MgCd3Zn2Se6 [Cm], -1% biaxial strain in the (001) plane by sX-LDA => theoretical band gap 1.69 eV